Computed values

Within vdW-DF-C09, the (1 1 0) face of CdTe (9.3 Å film) is found to have an IP of 5.26 eV. In the lab, it shows an ionisation energy of 5.78 eV ((110) face, photothreshold).
Within PBE, the (11-20) face of HgGeNAs (P3m1, no. 156) (5.8 Å film) is found to have an IP of 4.79 eV.
Within PBE, P on the Se site (PSe) in rock-salt YSe (Fm-3m, no. 225) (12.5% P) is found to have an electronic DOS in a window of about ±0.4 eV centered on the Fermi energy of 0.425 states/eV per atom.
CaSnO3 (R-3, no. 148) was studied in r2SCAN+rVV10 (remark: doubtful), where its harmonic average of the effective mass of holes over crystal directions equals 2.228 m₀.
Within PBE, Se substituting for Br in RbSn2AsBr2 (P-6m2) (1 in 8) (remark: doubtful: it includes the strain energy of another functional's geometry) is found to have an energy of substitution of 0.97 eV.
Within LDA, the (111) surface of Pd3In (Pm-3m) (9.1 Å film) is found to have an electronic DOS in a window of about ±0.2 eV centered on the Fermi energy of 0.788 states/eV per atom.
A neutral H interstitial in Ta3TiSi8 (C222) (24-atom cell) was studied in PBEsol, where its electronic DOS in a window of about ±0.4 eV centered on the Fermi energy equals 0.315 states/eV per atom.
A neutral missing Sn atom (VSn) in rock-salt SnSb (32-atom cell, Sb-rich) was studied in LDA (remark: doubtful: it includes the strain energy of another functional's geometry), where its defect formation energy equals 1.45 eV.
Within PBE+D3(BJ), an isolated sheet of NiGa2S4 (P-3m1, no. 164) (2 layers) (remark: not the ground state) is found to have an IP of 4.38 eV.
Within LDA, a neutral missing Te atom (VTe) (5-fold site) in ScTaGe2Te2 (P4mm, no. 99) (24-atom cell) is found to have an electronic DOS in a window of about ±0.4 eV centered on the Fermi energy of 0.363 states/eV per atom.
Within PBE, the (11-20) face of wurtzite CdS (10.3 Å film) is found to have a theoretical lowest direct band-gap energy E_dir of 1.788 eV. In the lab, bulk CdS (wurtzite, P63mc) shows a band gap of 2.41 eV (direct).
Within PBE+D3(BJ), an isolated sheet of Bi2Te3 (R-3m, no. 166) (1 layer) is found to have a theoretical lowest direct band-gap energy E_dir of 1.288 eV. As measured, bulk Bi2Te3 (R-3m) has a smallest direct gap of 0.18 eV.
Within PBE, the (11-20) surface of WC-type NbN (P-6m2) (8.9 Å film) is found to have a work function φ of 4.09 eV. As measured, NbN (phase not stated) has a work function of 3.92 eV.
The (0 1 0) face of Fe5Ni (Cmmm, no. 65) (5.9 Å film) was studied in PBEsol, where its mean distance to the closest neighbouring atom equals 2.405 Å, its vertical distance between the film's topmost and bottommost nuclei equals 3.986 Å and its minimum distance between any two atoms equals 2.357 Å.
Within SevenNet-0 (machine-learned potential), the neutral Si self-interstitial (Si_i) in ordered Si0.3Ge0.7 (R3m, no. 160) (40-atom cell, Si-rich) is found to have a defect formation energy of 2.10 eV.
A neutral Al vacancy in RhCuAl4 (I422) (24-atom cell, from the pure elements) was studied in PET-OMat-S (machine-learned potential), where its defect formation energy equals 1.41 eV.
Within PET-MAD-S 1.6+D3(BJ) (machine-learned potential), an isolated sheet of BiSbSeTe2 (R3m, no. 160) (2 layers) is found to have a cleaving energy of 0.36 J/m².
An isolated sheet of CdI2-type HfS2 (1 layer) was studied in LDA, where its E_form equals -1.65 eV atom⁻¹.
Within PBE, MgZn3Sn2O8 (R-3m, no. 166) is found to have a crystallographic density Dx of 5.836 g/cc, a mean distance to the closest neighbouring atom of 2.032 Å, an a-axis length of 6.175 Å, a unit-cell edge length c of 15.14 Å, a mean Zn–neighbor distance (6 nearest neighbors) of 2.130 Å and a mean Mg–neighbor distance (6 nearest neighbors) of 2.109 Å.
Within MACE-MPA-0 (machine-learned potential), the (0 0 1) face of CsI3 (Pnma, no. 62) (15.7 Å film) is found to have a surface energy per unit area of 0.07 J/m².
Within PBEsol, the (11-20) surface of NaBeAs (P63/mmc) (3.8 Å film) is found to have a CBM depth below vacuum of 2.66 eV.
Within PET-OMat-S (machine-learned potential), Ta2NbVO10 (Pm, no. 6) is found to have an atomic volume of 13.8 Å^3/atom.
Within MACE-MPA-0 (machine-learned potential), Co9Pd5 (P3m1, no. 156) is found to have a bulk modulus B of 181 GPa.
Co6NiPtSi8 (R3, no. 146) was studied in PBE, where its atomic volume equals 11.4 Å^3/atom.
Within PBE, Li2Mg4GaAg (P4/mmm, no. 123) is found to have a crystallographic density Dx of 3.230 g/cc, a mean distance to the closest neighbouring atom of 2.884 Å, a mean Ag–neighbor distance (8 nearest neighbors) of 2.879 Å and a mean Ga–neighbor distance (8 nearest neighbors) of 2.899 Å.
Within PBEsol, the (001) surface of Ta2NbC3 (Immm) (9.4 Å film) is found to have an electronic DOS in a window of about ±0.2 eV centered on the Fermi energy of 0.407 states/eV per atom.
Bi on the Ti site (BiTi) in tetragonal PbTiO3 (P4mm, no. 99) (12.5% Bi) was studied in PBEsol, where its theoretical largest gap near EF equals 1.349 eV and its theoretical E_LUMO − E_HOMO equals 0.151 eV.
Ba3SrSn4O12 (P-42m, no. 111) was studied in PBE, where its atomic volume equals 14.4 Å^3/atom.
Within PBE+D3, a neutral Si interstitial in Ge9Si (Cm) (30-atom cell, Si-rich) (remark: doubtful: it includes the strain energy of another functional's geometry) is found to have a defect formation energy of 3.72 eV.
Within r2SCAN+D3(BJ), ordered NbS1.25Te0.75 (Cm, no. 8) (remark: doubtful: it includes the strain energy of another functional's geometry) is found to have an E_form of -0.99 eV atom⁻¹.
Within LDA, the (11-20) face of In3Al2P4As (R3m, no. 160) (4.0 Å film) is found to have a surface energy per unit area of 0.67 J/m².
Within WC, the (0 0 1) face of C54 TiGe2 (Fddd, no. 70) (10.9 Å film) is found to have a work function φ of 4.02 eV.